Relaxed structures from a DFT study of Cd on In's site in InAl3As4 (P-43m)

They can include metastable forms and reference structures, such as a clean host or a free molecule. Learned potentials proposed many of the starting structures, and made any amorphous part.

A periodic cell (Al18As24CdIn5, charge -1), relaxed in r2SCAN:
48
Lattice="-5.7807 -5.7807 5.7807 -5.7807 5.7807 5.7807 -5.7807 0 -11.5614" pbc="T T T"
As -7.281 1.5 -7.297
Al -8.684 -2.898 -5.761
In -5.775 0.001 -5.799
Al -8.681 2.894 -5.812
As -10.055 -4.272 -4.275
As -7.277 -1.493 -4.281
As -10.058 1.508 -4.282
As -13.062 4.273 -4.277
Al -11.543 -2.899 -2.906
Al -5.778 -2.88 -2.887
Al -8.672 0.008 -2.896
Al -2.877 0.028 -2.884
Al -11.588 2.891 -2.901
As -7.28 -4.271 -1.498
As -10.058 -1.493 -1.504
As -4.259 -1.508 -1.51
As -13.075 1.5 -1.497
As -7.282 1.509 -1.505
As -10.053 4.271 -1.517
Al -8.669 -2.877 -0.002
In -11.571 0 0.001
In -5.766 -0.001 -0.012
Al -8.67 2.9 -0.001
As -10.06 -4.27 1.494
As -13.079 -1.503 1.501
As -7.28 -1.489 1.496
As -10.059 1.509 1.502
As -4.266 1.501 1.491
As -7.285 4.275 1.511
Al -11.565 -2.881 2.881
Al -5.798 -2.897 2.9
Al -14.464 0.027 2.879
Al -8.667 0.009 2.892
Al -2.878 -0.024 2.873
Al -5.753 2.892 2.894
As -7.284 -4.271 4.27
As -10.061 -1.497 4.272
As -4.273 -1.507 4.274
As -7.282 1.511 4.277
As -4.275 4.27 4.27
Al -8.655 -2.897 5.757
In -11.561 0 5.789
In -5.778 -0.008 5.774
Al -8.659 2.895 5.808
As -7.282 -1.504 7.28
As -10.061 1.501 7.292
Al -8.682 -0.023 8.681
Cd -11.558 -0.001 11.556

A periodic cell (Al18As24CdIn5, charge +1), relaxed in r2SCAN:
48
Lattice="-5.7807 -5.7807 5.7807 -5.7807 5.7807 5.7807 -5.7807 0 -11.5614" pbc="T T T"
As -7.279 1.478 -7.296
As -10.036 4.254 -7.272
Al -8.654 -2.866 -5.814
In -5.749 -0.015 -5.785
Al -8.671 2.852 -5.803
As -10.034 -4.216 -4.292
As -7.282 -1.49 -4.289
As -10.064 1.501 -4.284
Al -11.599 -2.893 -2.907
Al -8.68 -0.01 -2.904
Al -2.882 -0.042 -2.859
Al -11.591 2.876 -2.921
Al -5.795 2.88 -2.893
As -7.321 -4.272 -1.539
As -10.066 -1.507 -1.517
As -4.293 -1.535 -1.504
As -13.091 1.496 -1.525
As -7.287 1.497 -1.499
As -10.068 4.254 -1.525
Al -8.681 -2.893 -0.009
In -11.592 -0.008 -0.023
In -5.767 -0.007 -0.003
Al -8.68 2.875 -0.008
As -10.042 -4.273 1.52
As -13.067 -1.533 1.481
As -7.292 -1.5 1.495
As -10.074 1.495 1.48
As -4.274 1.498 1.512
As -7.292 4.263 1.508
Al -14.478 -0.055 2.844
Al -5.778 -2.889 2.889
Al -8.683 -0.008 2.883
Al -2.883 -0.039 2.871
Al -11.57 2.882 2.869
Al -5.78 2.877 2.91
As -7.322 -4.213 4.289
As -10.082 -1.493 4.264
As -4.285 -1.495 4.264
As -7.304 1.501 4.272
Al -8.71 -2.863 5.795
In -11.603 -0.018 5.764
In -5.788 -0.008 5.769
Al -8.69 2.86 5.794
Cd -5.798 5.729 5.76
As -7.299 -1.488 7.277
As -10.09 1.484 7.283
As -7.317 4.257 7.259
Al -8.699 -0.033 8.674

A periodic cell (Al18As24CdIn5, atomic moments summing to 0.5 μB), relaxed in r2SCAN:
48
Lattice="-5.7807 -5.7807 5.7807 -5.7807 5.7807 5.7807 -5.7807 0 -11.5614" pbc="T T T"
Al -8.653 -0.022 -8.683
As -7.273 1.493 -7.287
Al -8.658 -2.87 -5.797
In -5.754 -0.001 -5.786
Al -8.674 2.879 -5.804
As -10.045 -4.22 -4.282
As -7.276 -1.489 -4.28
As -10.057 1.508 -4.28
Al -11.58 -2.88 -2.896
Al -5.778 -2.887 -2.899
Al -8.671 0.007 -2.896
Al -2.867 -0.008 -2.864
Al -11.583 2.887 -2.906
As -7.302 -4.269 -1.523
As -15.821 -1.513 -1.503
As -10.056 -1.499 -1.508
As -4.269 -1.521 -1.503
As -13.077 1.499 -1.51
As -7.278 1.504 -1.499
As -10.056 4.265 -1.517
Al -8.669 -2.88 -0.002
In -11.577 0 -0.007
In -5.758 0.002 -0.006
Al -8.669 2.89 -0.002
As -10.039 -4.269 1.515
As -13.066 -1.517 1.493
As -7.278 -1.492 1.498
As -10.061 1.503 1.493
As -4.264 1.501 1.507
As -7.284 4.271 1.511
Al -11.563 -2.888 2.891
Al -5.768 -2.88 2.89
Al -14.47 -0.016 2.86
Al -8.668 0.007 2.889
Al -5.761 2.889 2.902
As -7.29 -4.22 4.284
As -10.064 -1.491 4.27
As -4.273 -1.49 4.271
As -7.286 1.51 4.276
Al -8.682 -2.87 5.788
In -11.581 -0.003 5.776
In -5.779 0.003 5.775
Al -8.664 2.882 5.804
Cd -5.781 5.741 5.773
As -7.287 -1.485 7.281
As -10.07 1.494 7.283
As -7.293 4.27 7.281
Al -8.688 -0.02 8.678

A periodic cell (Al36As48CdIn11, charge -1), relaxed in r2SCAN:
96
Lattice="5.7807 11.5614 5.7807 5.7807 5.7807 -11.5614 -5.7807 11.5614 -5.7807" pbc="T T T"
As 1.507 18.847 -15.834
As 1.501 15.836 -13.072
In -0.001 11.566 -11.567
Al 2.885 14.453 -11.564
In -0.001 17.35 -11.573
Al 2.893 20.235 -11.561
As 4.28 10.046 -10.059
As 1.511 13.065 -10.051
As -1.499 15.838 -10.062
As 4.283 15.833 -10.062
As 1.511 18.847 -10.052
As 4.279 21.621 -10.058
Al 5.807 8.655 -8.683
Al 2.894 11.546 -8.674
Al -0.004 14.443 -8.669
Al 5.789 14.453 -8.665
Al 2.893 17.33 -8.673
Al 0.001 20.229 -8.669
Al 5.786 20.234 -8.674
Al 2.887 23.115 -8.665
Al 5.754 26.025 -8.684
As 4.267 7.289 -7.302
As 1.499 10.056 -7.279
As 7.282 10.061 -7.278
As -1.522 13.07 -7.294
As 4.269 13.069 -7.293
As 1.502 15.833 -7.286
As 7.293 15.835 -7.28
As 4.273 18.848 -7.297
As 1.501 21.612 -7.277
As 7.283 21.62 -7.283
As 4.266 24.629 -7.286
In -0.005 5.786 -5.782
Al 2.891 8.662 -5.783
In -0.012 11.57 -5.781
In 5.78 11.568 -5.777
Al -2.904 14.435 -5.753
Al 2.891 14.448 -5.779
Al 8.685 14.463 -5.75
In 0.003 17.348 -5.781
In 5.791 17.349 -5.782
Al 2.898 20.227 -5.777
Al 8.686 20.215 -5.803
As 1.509 7.285 -4.269
As -1.511 10.056 -4.28
As 4.275 10.053 -4.279
As 1.508 13.066 -4.269
As 7.284 13.062 -4.267
As -1.498 15.842 -4.279
As 4.284 15.832 -4.28
As 10.062 15.838 -4.281
As 1.513 18.843 -4.277
As 7.303 18.843 -4.271
As 4.288 21.615 -4.281
Al 2.886 5.765 -2.886
Al -0.005 8.672 -2.894
Al 2.887 11.55 -2.887
Al -2.907 11.577 -2.906
Al 5.784 14.447 -2.882
Al -0.001 14.454 -2.887
Al -2.882 17.337 -2.881
Al 2.896 17.334 -2.893
Al 8.686 17.303 -2.902
Al 0.028 20.244 -2.876
Al 5.788 20.222 -2.897
Al 2.877 23.084 -2.875
As 1.502 4.265 -1.5
As -1.513 7.286 -1.511
As 4.267 7.288 -1.511
As 1.499 10.052 -1.498
As -1.512 13.07 -1.511
As 4.263 13.067 -1.507
As 1.503 15.84 -1.502
As 7.281 15.834 -1.492
As 4.275 18.848 -1.514
As -1.51 18.863 -1.509
As 1.499 21.618 -1.5
Cd -0.001 0.009 -0.002
In -0.001 5.778 -0.001
Al 2.895 8.672 0.01
In -0.002 11.576 -0.001
In 5.779 11.568 0.01
Al 8.664 14.441 0.008
Al 2.887 14.453 0.007
In -0.002 17.359 -0.002
Al 2.876 20.244 -0.025
As 1.51 7.282 1.511
As 4.281 10.055 1.511
As 1.509 13.063 1.509
As 7.29 13.062 1.523
As 4.278 15.841 1.502
As 1.507 18.858 1.508
Al 2.908 11.576 2.909
Al 5.758 14.435 2.906
Al 2.883 17.337 2.883
As 4.272 13.069 4.272

A periodic cell (Al36As48CdIn11, atomic moments summing to 0.6 μB), relaxed in r2SCAN:
96
Lattice="5.7807 11.5614 5.7807 5.7807 5.7807 -11.5614 -5.7807 11.5614 -5.7807" pbc="T T T"
Al -0.005 14.468 -14.452
As 1.506 15.849 -13.067
Al 2.908 8.681 -11.576
In 0.001 11.584 -11.557
Al 2.891 14.471 -11.559
In 0.001 17.364 -11.571
Al 2.893 20.247 -11.559
As 4.284 10.065 -10.058
As -1.5 15.854 -10.055
As 4.283 15.853 -10.058
As 1.509 18.86 -10.052
As 7.289 18.862 -10.051
As 4.277 21.634 -10.055
As 7.288 24.641 -10.052
As 1.509 13.084 -10.048
As 7.291 13.082 -10.049
Al 2.913 5.788 -8.69
Al 0.007 8.686 -8.671
Al 5.808 8.678 -8.684
Al 2.897 11.57 -8.673
Al -0.003 14.466 -8.664
Al 5.787 14.472 -8.667
Al 2.894 17.352 -8.669
Al 5.785 20.25 -8.67
Al 2.89 23.134 -8.666
Al -2.911 11.569 -8.645
As 4.275 7.307 -7.298
As 1.505 10.073 -7.281
As 7.287 10.07 -7.28
As -1.518 13.088 -7.283
As 4.271 13.087 -7.291
As 1.507 15.849 -7.283
As 7.292 15.853 -7.283
As 4.274 18.867 -7.287
As 10.056 18.859 -7.281
As 1.501 21.632 -7.277
As 7.284 21.632 -7.28
As 4.268 24.64 -7.277
Al 2.89 2.906 -5.771
In 0.003 5.802 -5.778
Al -2.89 8.686 -5.783
Al 2.895 8.685 -5.782
In -0.009 11.583 -5.779
In 5.777 11.578 -5.785
Al -2.903 14.46 -5.751
Al 2.891 14.465 -5.775
Al 8.674 14.467 -5.769
In -0.003 17.36 -5.782
In 5.788 17.364 -5.78
Al 2.891 20.248 -5.774
As 1.513 7.301 -4.27
As -1.506 10.07 -4.274
As 4.278 10.068 -4.275
As -4.274 13.074 -4.274
As 1.509 13.08 -4.27
As 7.28 13.072 -4.271
As 10.061 15.821 -4.279
As -1.499 15.853 -4.273
As 4.283 15.851 -4.278
As 1.509 18.854 -4.278
As 7.299 18.864 -4.277
As 4.274 21.634 -4.268
Al -0.017 2.899 -2.868
Al -2.89 5.794 -2.889
Al 2.889 5.789 -2.881
Al 0.002 8.69 -2.889
Al 5.785 8.685 -2.889
Al -2.902 11.595 -2.9
Al 2.892 11.571 -2.885
Al 0.002 14.468 -2.885
Al 5.784 14.467 -2.888
Al 2.894 17.353 -2.887
Al 0.012 20.25 -2.883
As 1.504 4.284 -1.495
As -1.509 7.307 -1.508
As 4.271 7.307 -1.507
As 1.504 10.071 -1.498
As -1.51 13.087 -1.509
As 4.273 13.085 -1.504
As 1.507 15.853 -1.501
As 7.292 15.851 -1.505
As -1.508 18.866 -1.508
As 4.284 18.86 -1.509
As 1.502 21.602 -1.494
Cd 0 0.032 0.001
In 0.001 5.803 0.001
Al 2.893 8.69 0.009
In -0.001 11.592 -0.001
In 5.78 11.584 0.011
Al 2.89 14.467 0.008
In -0.001 17.365 0
As 4.278 10.071 1.513
As 7.284 13.084 1.521
As 4.281 15.85 1.505
Al 2.895 5.792 2.897
Al 2.906 11.597 2.907

A periodic cell (Al18As24CdIn5, charge +1), relaxed in HSE06:
48
Lattice="-5.7807 -5.7807 5.7807 -5.7807 5.7807 5.7807 -5.7807 0 -11.5614" pbc="T T T"
As -7.278 1.471 -7.292
As -10.035 4.255 -7.265
Al -8.645 -2.859 -5.826
In -5.743 -0.016 -5.782
Al -8.672 2.849 -5.801
As -10.03 -4.197 -4.296
As -7.285 -1.491 -4.288
As -10.064 1.5 -4.283
Al -11.612 -2.89 -2.907
Al -8.68 -0.004 -2.904
Al -2.877 -0.045 -2.85
Al -11.593 2.878 -2.929
Al -5.793 2.879 -2.89
As -7.333 -4.27 -1.552
As -10.064 -1.513 -1.523
As -4.291 -1.542 -1.502
As -13.084 1.491 -1.527
As -7.287 1.497 -1.499
As -10.071 4.249 -1.528
Al -8.68 -2.893 -0.008
In -11.588 -0.01 -0.021
In -5.768 -0.007 -0.005
Al -8.68 2.875 -0.007
As -10.034 -4.272 1.528
As -13.064 -1.54 1.479
As -7.291 -1.505 1.5
As -10.072 1.495 1.481
As -4.278 1.494 1.514
As -7.293 4.258 1.514
Al -14.484 -0.063 2.835
Al -5.767 -2.89 2.89
Al -8.681 -0.004 2.883
Al -2.88 -0.037 2.867
Al -11.571 2.883 2.867
Al -5.779 2.878 2.915
As -7.321 -4.201 4.296
As -10.081 -1.491 4.265
As -4.287 -1.487 4.266
As -7.306 1.502 4.27
Al -8.718 -2.858 5.804
In -11.615 -0.018 5.76
In -5.79 0.003 5.77
Al -8.69 2.855 5.795
Cd -5.795 5.72 5.761
As -7.317 4.259 7.248
As -7.3 -1.481 7.275
As -10.095 1.475 7.278
Al -8.701 -0.029 8.677

A periodic cell (Al18As24CdIn5, charge +1, net moment 2 μB), relaxed in HSE06:
48
Lattice="-5.7807 -5.7807 5.7807 -5.7807 5.7807 5.7807 -5.7807 0 -11.5614" pbc="T T T"
As -7.299 1.491 -7.273
Al -8.654 -2.891 -5.836
In -5.779 -0.019 -5.792
Al -8.679 2.902 -5.785
As -7.302 -1.517 -4.292
As -10.07 1.516 -4.293
As -10.008 -4.243 -4.241
Al -11.615 -2.901 -2.891
Al -2.921 -0.058 -2.908
Al -8.684 0 -2.915
Al -11.563 2.911 -2.912
Al -5.785 2.87 -2.889
As -7.307 -4.288 -1.52
As -15.794 -1.481 -1.547
As -10.057 -1.525 -1.533
As -4.308 -1.528 -1.514
As -13.058 1.493 -1.538
As -7.293 1.481 -1.51
As -10.058 4.258 -1.505
Al -8.681 -2.904 -0.007
In -11.566 -0.013 -0.021
In -5.789 -0.013 -0.002
Al -8.68 2.861 -0.008
As -10.06 -4.291 1.501
As -13.052 -1.522 1.494
As -7.299 -1.523 1.514
As -1.569 -1.477 1.53
As -10.068 1.482 1.496
As -4.306 1.494 1.521
As -7.303 4.263 1.487
Al -5.75 -2.904 2.875
Al -14.443 -0.058 2.89
Al -8.677 -0.001 2.897
Al -2.927 0.008 2.914
Al -11.581 2.869 2.87
Al -5.801 2.912 2.894
As -7.363 -4.244 4.23
As -10.063 -1.516 4.272
As -4.303 -1.508 4.283
As -7.294 1.517 4.275
Al -8.712 -2.887 5.818
In -11.581 -0.016 5.768
In -5.79 0.014 5.77
Al -8.684 2.9 5.771
Cd -5.789 5.688 5.764
As -7.278 -1.505 7.259
As -10.065 1.488 7.26
Al -8.655 0.004 8.631

A periodic cell (Al18As24CdIn5, net moment 1 μB), relaxed in HSE06 with forces of up to 0.17 eV/Å left:
48
Lattice="-5.7807 -5.7807 5.7807 -5.7807 5.7807 5.7807 -5.7807 0 -11.5614" pbc="T T T"
As -7.274 1.487 -7.287
Al -8.657 -2.868 -5.807
In -5.75 0 -5.784
Al -8.675 2.878 -5.807
As -10.046 -4.212 -4.278
As -7.277 -1.493 -4.282
As -10.056 1.511 -4.279
Al -11.592 -2.876 -2.894
Al -5.777 -2.887 -2.898
Al -8.671 0.008 -2.9
Al -2.858 -0.005 -2.857
Al -11.587 2.886 -2.909
As -7.311 -4.269 -1.53
As -15.821 -1.508 -1.498
As -10.056 -1.501 -1.513
As -4.264 -1.522 -1.503
As -13.072 1.495 -1.509
As -7.28 1.505 -1.503
As -10.059 4.258 -1.517
Al -8.67 -2.881 -0.001
In -11.573 -0.003 -0.002
In -5.76 0.002 -0.01
Al -8.667 2.891 0
As -10.034 -4.271 1.52
As -13.069 -1.523 1.493
As -7.28 -1.493 1.497
As -10.059 1.504 1.496
As -4.266 1.501 1.503
As -7.281 4.268 1.516
Al -11.561 -2.888 2.89
Al -5.767 -2.877 2.888
Al -14.474 -0.025 2.859
Al -8.667 0.008 2.891
Al -2.872 -0.02 2.873
Al -5.757 2.891 2.906
As -7.277 -4.216 4.291
As -10.065 -1.491 4.273
As -4.275 -1.485 4.27
As -7.288 1.514 4.276
Al -8.681 -2.869 5.789
In -11.585 -0.001 5.775
In -5.779 0.008 5.774
Al -8.662 2.884 5.809
Cd -5.785 5.73 5.768
As -7.29 -1.481 7.279
As -10.074 1.492 7.284
As -7.287 4.274 7.28
Al -8.689 -0.017 8.68

A periodic cell (Al18As24CdIn5, charge -1), relaxed in HSE06:
48
Lattice="-5.7807 -5.7807 5.7807 -5.7807 5.7807 5.7807 -5.7807 0 -11.5614" pbc="T T T"
As -7.282 1.5 -7.301
Al -8.684 -2.9 -5.759
In -5.774 0 -5.803
Al -8.681 2.896 -5.815
As -10.063 -4.275 -4.283
As -7.276 -1.492 -4.281
As -10.059 1.517 -4.28
Al -11.542 -2.899 -2.909
Al -5.78 -2.881 -2.885
Al -14.462 -0.028 -2.878
Al -8.675 0.009 -2.899
Al -2.873 0.033 -2.881
Al -11.592 2.895 -2.9
As -7.282 -4.273 -1.496
As -10.06 -1.492 -1.503
As -4.255 -1.507 -1.512
As -13.075 1.499 -1.497
As -7.283 1.512 -1.512
As -10.049 4.27 -1.522
Al -8.67 -2.876 0
In -11.572 -0.001 0.006
In -5.765 0.001 -0.016
Al -8.67 2.898 -0.002
As -10.06 -4.275 1.492
As -13.083 -1.506 1.506
As -7.277 -1.489 1.496
As -10.059 1.511 1.505
As -4.264 1.497 1.493
As -7.288 4.273 1.514
Al -11.56 -2.88 2.879
Al -5.799 -2.901 2.901
Al -14.467 0.033 2.874
Al -8.666 0.01 2.892
Al -2.876 -0.029 2.873
Al -5.75 2.894 2.894
As -7.277 -4.275 4.278
As -10.061 -1.494 4.275
As -4.275 -1.51 4.275
As -7.282 1.515 4.276
As -4.28 4.273 4.275
Al -8.656 -2.9 5.756
In -11.563 0.001 5.793
In -5.777 -0.006 5.776
Al -8.658 2.896 5.81
As -7.283 -1.506 7.278
As -10.057 1.499 7.295
As -7.276 4.277 7.277
Cd -11.557 -0.004 11.554

A periodic cell (Al18As24CdIn5, charge +1), relaxed in DD-RSH-CAM:
48
Lattice="-5.7807 -5.7807 5.7807 -5.7807 5.7807 5.7807 -5.7807 0 -11.5614" pbc="T T T"
As -7.279 1.471 -7.293
As -10.034 4.253 -7.267
Al -8.645 -2.859 -5.826
In -5.742 -0.016 -5.782
Al -8.671 2.85 -5.802
As -10.022 -4.193 -4.287
As -7.285 -1.491 -4.288
As -10.062 1.502 -4.282
Al -11.612 -2.89 -2.906
Al -8.681 -0.005 -2.903
Al -2.879 -0.047 -2.852
Al -11.593 2.877 -2.928
Al -5.793 2.879 -2.889
As -7.334 -4.269 -1.552
As -10.063 -1.514 -1.523
As -4.291 -1.544 -1.504
As -13.086 1.491 -1.528
As -7.288 1.498 -1.499
As -10.071 4.247 -1.528
Al -8.68 -2.892 -0.008
In -11.588 -0.011 -0.021
In -5.767 -0.008 -0.006
Al -8.679 2.876 -0.007
As -10.033 -4.27 1.529
As -13.065 -1.541 1.48
As -7.292 -1.505 1.5
As -10.071 1.496 1.481
As -4.276 1.494 1.515
As -7.293 4.256 1.514
Al -14.482 -0.065 2.837
Al -5.767 -2.889 2.889
Al -8.681 -0.005 2.883
Al -2.881 -0.039 2.867
Al -11.571 2.883 2.866
Al -5.779 2.877 2.914
As -7.329 -4.197 4.287
As -10.08 -1.492 4.264
As -4.286 -1.488 4.266
As -7.307 1.503 4.269
Al -8.718 -2.858 5.804
In -11.617 -0.019 5.759
In -5.79 0.003 5.77
Al -8.691 2.855 5.795
Cd -5.795 5.727 5.763
As -7.301 -1.482 7.275
As -10.094 1.475 7.278
As -7.319 4.256 7.25
Al -8.701 -0.031 8.677

A periodic cell (Al18As24CdIn5, charge +1, net moment 2 μB), relaxed in DD-RSH-CAM:
48
Lattice="-5.7807 -5.7807 5.7807 -5.7807 5.7807 5.7807 -5.7807 0 -11.5614" pbc="T T T"
As -7.3 1.492 -7.275
Al -8.655 -2.891 -5.835
In -5.778 -0.02 -5.791
Al -8.679 2.901 -5.785
As -7.303 -1.518 -4.29
As -10.069 1.517 -4.29
As -10.003 -4.238 -4.236
Al -11.614 -2.901 -2.891
Al -2.921 -0.059 -2.908
Al -8.684 0 -2.915
Al -11.564 2.91 -2.913
Al -5.785 2.87 -2.888
As -7.309 -4.286 -1.522
As -10.055 -1.527 -1.534
As -4.306 -1.531 -1.515
As -13.06 1.495 -1.539
As -7.295 1.483 -1.511
As -10.057 4.255 -1.508
Al -8.681 -2.904 -0.007
In -11.567 -0.014 -0.021
In -5.788 -0.013 -0.001
Al -8.681 2.862 -0.008
As -10.058 -4.288 1.503
As -13.054 -1.525 1.496
As -7.301 -1.524 1.515
As -1.57 -1.482 1.532
As -10.066 1.484 1.497
As -4.303 1.496 1.523
As -7.304 4.26 1.489
Al -5.75 -2.904 2.875
Al -14.444 -0.059 2.889
Al -8.677 -0.001 2.897
Al -2.925 0.006 2.913
Al -11.581 2.869 2.869
Al -5.801 2.912 2.895
As -7.367 -4.239 4.223
As -10.061 -1.517 4.27
As -4.3 -1.509 4.281
As -7.296 1.518 4.273
Al -8.711 -2.887 5.818
In -11.582 -0.017 5.768
In -5.79 0.013 5.769
Al -8.683 2.899 5.773
Cd -5.79 5.699 5.766
As -7.28 -1.507 7.261
As -10.064 1.489 7.261
Al -8.657 0.004 8.632
As -10.011 -1.485 10.012

A periodic cell (Al18As24CdIn5, net moment 1 μB), relaxed in DD-RSH-CAM with forces of up to 0.13 eV/Å left:
48
Lattice="-5.7807 -5.7807 5.7807 -5.7807 5.7807 5.7807 -5.7807 0 -11.5614" pbc="T T T"
Al -8.653 -0.022 -8.683
As -7.273 1.493 -7.287
Al -8.658 -2.87 -5.797
In -5.754 -0.001 -5.786
Al -8.674 2.879 -5.804
As -10.045 -4.22 -4.282
As -7.276 -1.489 -4.28
As -10.057 1.508 -4.28
Al -11.58 -2.88 -2.896
Al -5.778 -2.887 -2.899
Al -8.671 0.007 -2.896
Al -2.867 -0.008 -2.864
Al -11.583 2.887 -2.906
As -7.302 -4.269 -1.523
As -15.821 -1.513 -1.503
As -10.056 -1.499 -1.508
As -4.269 -1.521 -1.503
As -13.077 1.499 -1.51
As -7.278 1.504 -1.499
As -10.056 4.265 -1.517
Al -8.669 -2.88 -0.002
In -11.577 0 -0.007
In -5.758 0.002 -0.006
Al -8.669 2.89 -0.002
As -10.039 -4.269 1.515
As -13.066 -1.517 1.493
As -7.278 -1.492 1.498
As -10.061 1.503 1.493
As -4.264 1.501 1.507
As -7.284 4.271 1.511
Al -11.563 -2.888 2.891
Al -5.768 -2.88 2.89
Al -14.47 -0.016 2.86
Al -8.668 0.007 2.889
Al -5.761 2.889 2.902
As -7.29 -4.22 4.284
As -10.064 -1.491 4.27
As -4.273 -1.49 4.271
As -7.286 1.51 4.276
Al -8.682 -2.87 5.788
In -11.581 -0.003 5.776
In -5.779 0.003 5.775
Al -8.664 2.882 5.804
Cd -5.781 5.741 5.773
As -7.287 -1.485 7.281
As -10.07 1.494 7.283
As -7.293 4.27 7.281
Al -8.688 -0.02 8.678

A periodic cell (Al18As24CdIn5, charge -1), relaxed in DD-RSH-CAM:
48
Lattice="-5.7807 -5.7807 5.7807 -5.7807 5.7807 5.7807 -5.7807 0 -11.5614" pbc="T T T"
As -7.281 1.5 -7.297
Al -8.684 -2.898 -5.761
In -5.775 0.001 -5.799
Al -8.681 2.894 -5.812
As -10.055 -4.272 -4.275
As -7.277 -1.493 -4.281
As -10.058 1.508 -4.282
As -13.062 4.273 -4.277
Al -11.543 -2.899 -2.906
Al -5.778 -2.88 -2.887
Al -8.672 0.008 -2.896
Al -2.877 0.028 -2.884
Al -11.588 2.891 -2.901
As -7.28 -4.271 -1.498
As -10.058 -1.493 -1.504
As -4.259 -1.508 -1.51
As -13.075 1.5 -1.497
As -7.282 1.509 -1.505
As -10.053 4.271 -1.517
Al -8.669 -2.877 -0.002
In -11.571 0 0.001
In -5.766 -0.001 -0.012
Al -8.67 2.9 -0.001
As -10.06 -4.27 1.494
As -13.079 -1.503 1.501
As -7.28 -1.489 1.496
As -10.059 1.509 1.502
As -4.266 1.501 1.491
As -7.285 4.275 1.511
Al -11.565 -2.881 2.881
Al -5.798 -2.897 2.9
Al -14.464 0.027 2.879
Al -8.667 0.009 2.892
Al -2.878 -0.024 2.873
Al -5.753 2.892 2.894
As -7.284 -4.271 4.27
As -10.061 -1.497 4.272
As -4.273 -1.507 4.274
As -7.282 1.511 4.277
As -4.275 4.27 4.27
Al -8.655 -2.897 5.757
In -11.561 0 5.789
In -5.778 -0.008 5.774
Al -8.659 2.895 5.808
As -7.282 -1.504 7.28
As -10.061 1.501 7.292
Al -8.682 -0.023 8.681
Cd -11.558 -0.001 11.556
